crystal, space group, system, method, remark, result
the reaction Ir(MeCp)(cod)* → Ir(cyclo[C(CH2)CHCHCHCH])(cod)* + H* on Ir(111) precovered with 5.6 CO per nm², -, "1.61 nm² cell, cod: 1,5-cyclooctadiene", harmonic transition-state theory on optB88-vdW//rev-vdW-DF2, "the same calculation in rev-vdW-DF2 missed its lab check on clean surfaces' barriers; may be too fast, as any rise to the separated fragments isn't counted", log10(kf/s⁻¹) at 200 °C 4.9; log10(kf/s⁻¹) at 300 °C 6.3; log10(kf/s⁻¹) at 400 °C 7.3
θ-aluminum oxide, "C2/m, no. 12", "nitrogen substitutional on oxygen adjacent to a vacancy on the aluminum sublattice, charge -2, spin 1, on the Al site with 4 O at a mean 1.77 Å and the O site with 3 Al at a mean 1.83 Å, about Cs symmetry, nucleus: O with 4 Al at 1.80 to 2.03 Å, 2.68 Å from the atom with the most spin, mean of 2 alike", PBEsol on HSE06 geometries, -, ¹⁷O Fermi contact term -3.64 MHz; electron–nuclear dipolar coupling constant T for ¹⁷O (A∥ = A_iso + 2T) -2.64 MHz; ¹⁷O quadrupole coupling constant -0.90 MHz; net spin within the atom's Voronoi cell 0.029 electrons
"initially bare ZrN(100), after adsorbing 14.3 H per nm²", -, "removal of one surface atom as NH3(g), 0.84 nm² cell", r²SCAN+rVV10, "not checked against measurements; a rebuilt layer, which a real surface needn't reach; an upper bound", "removal energy at the easiest site found, with any ligands taken from the surface 1.68 eV"
β-Si3N4(0001) with 6.0 NH2 and 6.0 NH per nm², -, "band of the rock of CH3 bonded to N (mixed with the antisymmetric N-C stretch of CH3 bonded to N; the 3rd highest in wavenumber of 3 such; 4 modes per cell) at the reacting site after the step N-H* + HfCp(NMe2)3 → N-Hf(C5H5)(NMe2)2* + HNMe2, 1.5 nm² cell", r²SCAN+rVV10, such values missed their lab check in r2SCAN+rVV10; the product may have lower forms, harmonic wavenumber of the lowest mode in the band 1070 cm-1; max. harmonic freq. in the band 1108 cm-1
3C-gallium phosphide, -, "vacancy on the gallium sublattice, net spin moment: 1 μB for charge -2, 0 μB for charge -3", DD-r²SCAN, such values missed their lab check, "E(q = -2, Req of q = -3) − E(q = -2, Req of q = -2) 0.21 eV; electron–phonon coupling strength (Huang–Rhys factor) in charge state -2, from the geometry of charge state -3 12; effective phonon energy ħΩ in charge state -2, along the -2/-3 configuration coordinate 16 meV; E(q = -3, Req of q = -2) − E(q = -3, Req of q = -3) 0.30 eV; electron–phonon coupling strength (Huang–Rhys factor) in charge state -3, from the geometry of charge state -2 16; effective phonon energy ħΩ in charge state -3, along the -2/-3 configuration coordinate 18 meV"
bulk CuCl, F-43m, etch reaction CuCl(s) + HI(g) → CuI(g) + HCl(g), RPBE//r²SCAN+rVV10, only r2SCAN+rVV10 has a lab check's verdict, ΔE_rxn per atom removed (overall reaction) 0.91 eV
SiH₃Cl* → SiH₃* + Cl* on Si-terminated PtSi(011) (b < a < c) with 17.7 Pt nm⁻² preadsorbed, -, periodic surface cell of 1.58 square nanometres, harmonic transition-state theory on optB88-vdW//rev-vdW-DF2, "the same calculation in rev-vdW-DF2 missed its lab check on clean surfaces' barriers; a bond is so stretched that an adsorbate may be little more than its pieces; the path may rise further; only an estimate, as no saddle converged; further bonds break past the saddle", log10 of the backward rate constant in site⁻¹ s⁻¹ at 300 °C and unit coverages 3.2
a-GaZnO (Ga:Zn = 1:1), -, "O atom (bonded to 1 Ga and 2 Zn; 1.69 Å from the defect) at interstitial H (charge -1; as a hydroxyl; nearest metals Zn at 2.6 Å, Ga at 2.6 Å, Zn at 2.7 Å, Zn at 2.8 Å and Ga at 2.9 Å)", r2SCAN, "such values missed their lab check; a learned potential made the glass; metals trap two of the electrons; the sign means little, as η is near 1", ¹⁷O C_Q -3.17 MHz; electric field gradient asymmetry parameter 0.92
amorphous InGaZnO4 (cooled at 3 K/ps), -, "O atom (bonded to 2 In and 2 Ga; 2.99 Å from the defect) at interstitial H (charge -1; as H on metal; nearest metals In at 1.8 Å, Zn at 2.5 Å, Ga at 2.9 Å, In at 3.1 Å and Ga at 3.1 Å)", r2SCAN, such values missed their lab check; a learned potential made the glass; usually not the lowest form at this charge; includes a lasting rearrangement of the glass, ¹⁷O C_Q 3.41 MHz; electric field gradient asymmetry parameter 0.39
reaction (CH₃)₂NNH₂* → N(CH₃)₂* + NH₂* on Ru(0001) precovered with 1.9 chd per nm², -, "1.59 nm² cell, chd: 1,3-cyclohexadiene", rev-vdW-DF2, -, "length of the breaking N-N bond at the TS 1.88 Å; ν_imag of the transition state (magnitude, slab frozen) 378 cm-1; Bader charge on the adsorbate in the transition state (net) -0.12 e; zero-point vibrational energy correction to the forward reaction barrier -0.10 eV"
magnesium aluminate spinel, "Fd-3m, no. 227", antimony substitutional on magnesium, r2SCAN, -, QTAIM charge of the Sb atom with the defect in the +3 charge state 2.93 e; QTAIM charge of the Sb atom with the defect in the +2 charge state 2.43 e; QTAIM charge of the Sb atom with the defect in the +1 charge state 2.01 e; QTAIM charge of the Sb atom with the defect in the 0 charge state 1.38 e; QTAIM charge of the Sb atom with the defect in the -1 charge state 0.75 e
4H-silicon carbide, -, "silicon on the carbon site adjacent to interstitial fluorine, 4H polytype, charge 0, spin 1/2, on the hexagonal site of C, about Cs symmetry, nucleus: Si with 3 C at 1.87 to 1.88 Å and 1 Si at 2.18 Å, 2.18 Å from the atom with the most spin, mean of 2 alike", HSE06, this charge is never the stable one; the isotropic part lacks core polarization, smallest-magnitude principal value of the ²⁹Si hyperfine tensor -1.21 MHz; ²⁹Si principal hyperfine coupling constant (intermediate in magnitude) -1.74 MHz; largest-magnitude principal value of the ²⁹Si hyperfine tensor -10.4 MHz
quartz (silica), "P3₂21, no. 154", "vacancy on the oxygen sublattice adjacent to interstitial hydrogen, total magnetic moment 1 μB for q = 0 and 0 μB for q = -1, metastable configuration at q = 0", r²SCAN + one-dimensional multiphonon theory with HSE06 coupling, "one charge is never the lowest (negative U); one vibration describes it poorly; near or past the s-wave limit, so it only shows fast capture; such values missed their lab check badly, and real capture can be far faster", "electron trapping cross-section at 300 K, direct multiphonon mechanism, trap charge 0 before capture 4.4e-13 cm²"
dissociation of adsorbed Si₃H₈ into SiH₃SiH₂SiH₂* and H* on Si-terminated CoSi₂(111) bearing 0.7 ⁱPr-DAD per nm², -, "1.49 nm² cell, iPr-dad: 1,4-diisopropyl-1,4-diazabutadiene", RPBE//rev-vdW-DF2, an adsorbed state may be short-lived, "reverse barrier height, Eb,rev, from products at infinite separation on the surface 1.48 eV"
isolated W adatom on Ta(110) with 25% Cu in the top layer, -, -, transition-state theory on RPBE with r²SCAN+rVV10's prefactor, "not checked against measurements; the added element's arrangement is assumed; the prefactor is assumed, and may be tenfold off", exchange rate per path with a surface atom at 25 °C 14000 s⁻¹; exchange rate per path with a surface atom at 100 °C 690000 s⁻¹; exchange rate per path with a surface atom at 250 °C 5.8e+07 s⁻¹; exchange rate per path with a surface atom at 400 °C 6.7e+08 s⁻¹
elementary step Pt(CH₃)(CO)* + * → Pt(CO)* + CH₃* on Pt(111), -, -, rev-vdW-DF2, -, "transition-state Pt–C bond length for the bond being broken 2.16 Å; ν_imag of the transition state (magnitude, slab frozen) 148 cm-1; Bader charge on the adsorbate in the transition state (net) -0.02 e; zero-point vibrational energy correction to the forward reaction barrier -0.05 eV"
heavily doped β-Ga₂O₃ (C2/m) in which Lu occupies 1.67% of the Ga positions (N_Lu = 6.3×10²⁰ cm⁻³), -, "ordered array of neutral impurities, 6 nearest-neighbor O, pure host's r2SCAN lattice, spin-orbit coupling neglected", TASK on r²SCAN geometries, not checked against measurements, "conduction-band velocity normalised to the undoped value, after correction for supercell folding, at the energy to which one electron per dopant would fill the band 0.99; unfolded conduction-band spectral weight at the Fermi level expected for one electron per dopant 98 %; projection of the conduction band onto Lu atoms at the Fermi energy for one electron per dopant atom 0.3 %; contribution of the replaced host atom to the conduction band before doping, at the Fermi level for one electron per dopant 0.9 %"
monoclinic zirconium dioxide, "P2₁/c, no. 14", "nitrogen substitutional on oxygen adjacent to a scandium substitutional on zirconium, charge +1, at a 3-fold site of O, C1 symmetry, atom: the defect's N, with 1 O, 1 Sc and 1 Zr as neighbours", r2SCAN, -, "highest local vibrational mode (LVM) frequency with only this atom allowed to move 759 cm-1; ν̃_E (intermediate-stiffness axis, all other atoms fixed) 536 cm-1; Einstein wavenumber along the softest principal axis (all other atoms fixed) 313 cm-1"
tantalum nitride, "P-62m, no. 189", "Co impurity, element-rich limits at μi = μi(pure element) or where a vacancy formation energy reaches zero, other compounds neglected", PBEsol on r²SCAN geometries, not checked against measurements; may not be converged with the cell's size; this route is in doubt, "equilibrium interstitial diffusion activation energy Q in the Ta-rich limit, measured from its lowest-energy site 3.86 eV; equilibrium interstitial diffusion activation energy Q in the N-rich limit, measured from its lowest-energy site 6.55 eV"
H-decorated O vacancy near the interface of amorphous Al₂O₃ on amorphous SiO₂, -, distance from interface 1 into the amorphous SiO₂: 0.5 Å, r2SCAN, one site in one model; a metastable level in HSE06; the defect moves or rebonds away from this site; includes a wider rearrangement of the stack; the same calculation in HSE06 missed its lab check, 0/-1 trap level above the valence band edge of amorphous Al₂O₃ 2.89 eV
tetragonal MoSi₂(110) surface (Mo/Si-terminated) containing one In-on-Si point defect at a depth of 2.3 Å, -, -, BEEF-vdW on rescaled rev-vdW-DF2 geometries, the same calculation in rev-vdW-DF2 missed its lab check on pure metals, "substitution energy of In for Si (In referenced to gas-phase InH₃ minus 3/2 H₂, Si to solid Si) 0.64 eV; energy change on moving the impurity to this site from an equivalent site 4.5 Å below the surface 0.11 eV"
diamond cubic silicon, "Fd-3m, no. 227", "substitutional zinc impurity adjacent to interstitial chromium, charge -1, spin 5/2, about C3v symmetry, nucleus: Si with 4 Si at 2.36 to 2.41 Å and 1 Cr at 2.77 Å, 2.77 Å from the atom with the most spin, mean of 3 alike", PBEsol on HSE06 geometries, -, net spin within the atom's Voronoi cell 0.065 electrons
near-interface Ge vacancy in SiO₂/Si₀.₅Ge₀.₅(001) (Si₀.₅Ge₀.₅ pseudomorphic to Si), -, "6.2 Å from interface 2 on the Si₀.₅Ge₀.₅ side, at a site with 2 Ge and 2 Si nearest neighbours", HSE06, one site in one model; one charge is only metastable; a nearby site is lower; a lower state of another sort isn't counted; not converged with the cell's size; this method missed its lab check, "-2/-3 trap level above the Si₀.₅Ge₀.₅ valence band edge 1.25 eV; (-2/-3) charge transition level below the CBM of Si₀.₅Ge₀.₅ -0.52 eV; -2/-3 trap level above the valence band edge of amorphous SiO₂ 5.95 eV; EC − Et (-2/-3, a-SiO₂) 1.53 eV"
the reaction Ni(tmeda)Cl2* → Ni(CH3N(CH3)CH2CHN(CH3)CH3)Cl2* + H* on Al-terminated NiAl(100), -, tmeda: tetramethylethylenediamine, harmonic transition-state theory on optB88-vdW//rev-vdW-DF2, "the same calculation in rev-vdW-DF2 missed its lab check on barriers; the barrier may be far too high, as the path may not begin at the reactant's lowest pose; it probably has a faster way to split", "log10(kf/s⁻¹) at 200 °C 0.9; log10(kf/s⁻¹) at 300 °C 3.4; log10(kf/s⁻¹) at 400 °C 5.1; log10 of the backward rate constant in site⁻¹ s⁻¹ at 300 °C and unit coverages -1.3; log10 γ at 300 °C, γ = reaction probability per gas-surface collision 0.0"
wurtzite AlN, P63mc, "B on Al's site next to Hf on Al's site, in its lowest form at each charge", HSE06, the spin is unsure; not checked against measurements, "(0/-1) charge transition level above the VBM at -1.5% hydrostatic volume change 5.205 eV; (0/-1) charge transition level above the VBM at +1.5% hydrostatic volume change 4.926 eV; ε(0/-1) − E_VBM at -2% biaxial (001) strain 5.444 eV; ε(0/-1) − E_VBM at +2% biaxial (001) strain 4.622 eV; Fermi level above EV at which the stable charge state changes between 0 and -1, for the lowest-energy defect orientation at -1% strain under uniaxial stress along [100] 5.103 eV; Fermi level above EV at which the stable charge state changes between 0 and -1, for the lowest-energy defect orientation at +1% strain under uniaxial stress along [100] 4.966 eV"
(100) surface of Si₀.₅Ge₀.₅ in the 2×1 reconstruction with one Cl at each end of every dimer, -, "etch step (*Ge)(*Si)GeCl2 → the surface without it + GeCl2(g) (GeCl2 leaving; once the site has reacted with 1 HCl), at the Ge that starts bonded to Cl at 2.17, Cl at 2.18, Si at 2.41 and Ge at 2.45 Å, whose 2.41 Å bond breaks, whose 2.45 Å bond breaks, 1.22 nm² cell", r²SCAN+rVV10, not checked against measurements; includes the strain of a crowded layer; one random arrangement of the alloy, "ΔE (adsorbed products, before desorption) 1.31 eV"
Si-O bond breaking by HF₂⁻(aq) in SiO₂ modeled as a SiF₃-OSiH₃ cluster, -, "1 explicit waters beyond the reactants, c(etchant) = 1 mol/L, associative", DLPNO-CCSD(T)/CBS//B3LYP-D4 plus ωB97M-V/SMD solvation, "this method missed its lab check; with so few waters the separated reactants lie too high, so the etchant seems too reactive", "ΔG of the first intermediate (adduct) vs. separated reactants at 25 °C -21.0 kJ/mol; G_rel(TS2) at 25 °C (Si–O bond making, isolated reactants = 0) -0.1 kJ/mol; ΔG(separated reactants → adduct Int2) at 25 °C -6.6 kJ/mol; TS3 free energy relative to infinitely separated reactants (Si–O scission with 2 H transfers, T = 25 °C) 10.6 kJ/mol; ΔG(separated reactants → product complex) at 25 °C -31.3 kJ/mol"
SiH₃N(CH₃)₂(ads) → N(CH₃)₂(ads) + SiH₃(ads) on the Si-terminated (110) surface of Mo₃Si at a PF₃ precoverage of 3.7 nm⁻², -, periodic surface cell of 1.35 square nanometres, harmonic transition-state theory on r²SCAN+rVV10//rev-vdW-DF2, "the same calculation in rev-vdW-DF2 missed its lab check on clean surfaces' barriers; the layer rearranges into a higher form than its reference, and a lower one may exist; may be too fast, as any rise to the separated fragments isn't counted", log10(kf/s⁻¹) at 200 °C -2.1; log10(kf/s⁻¹) at 300 °C 0.8; log10(kf/s⁻¹) at 400 °C 2.8
zinc-blende GaAs, F-43m, "N on As's site next to Sn on Ga's site, charge -1, C3v symmetry, atom: the defect's N, with 3 Ga as neighbours", r2SCAN, -, "highest local vibrational mode (LVM) frequency with only this atom allowed to move 582 cm-1; ν̃_E (intermediate-stiffness axis, all other atoms fixed) 580 cm-1; Einstein wavenumber along the softest principal axis (all other atoms fixed) 173 cm-1"
"Ge(100)-(2×1), with one Br on each dimer atom", -, "etch step (*Ge)GeBr3 + HBr(g) → *GeH + GeBr4(g) (HBr breaking the last Ge-Ge back bond; once the site has reacted with 2 HBr), 1.28 nm² cell", HSE06-D3(BJ)//r²SCAN+rVV10, not checked against measurements; includes the strain of a crowded layer, reactant adsorption energy (negative if bound) -0.23 eV
As vacancy plus O close to the interface between Al₂O₃ and the cation-terminated (001) face of In₀.₅Ga₀.₅As, -, "2.0 Å into In₀.₅Ga₀.₅As from interface 1 (cation-terminated top (001) face of In₀.₅Ga₀.₅As, in contact with Al₂O₃)", HISS, one site in one model; one charge is only metastable; includes a wider rearrangement of the stack; the same calculation in HSE06 missed its lab check, +1/0 trap level above the In₀.₅Ga₀.₅As valence band edge 1.29 eV; +1/-1 trap level above the In₀.₅Ga₀.₅As valence band edge 1.06 eV
an O vacancy near the interface of amorphous La2O3 on amorphous SiO2, -, "5.9 Å into the amorphous SiO2 from interface 1, total charge +1, reaction: Si-H-Si → Si-Si + H on a nearby anion", r²SCAN + harmonic transition-state theory, one path at one site in one model; the products have a lower arrangement; only H's modes are counted; no tunnelling; not checked against measurements, KIE (kH/kD) of the reverse reaction at 125 °C 4.4; KIE (kH/kD) of the reverse reaction at 400 °C 2.6